Computed values

compound	space group	system	functional	average volume per atom [A^3/atom]
Sn2CGe	Pmm2	-	DFT (r2SCAN)	21
WMo2	P-3m1	+3% uniaxial strain along [0001]	PET-OMat-S (machine-learned potential)	16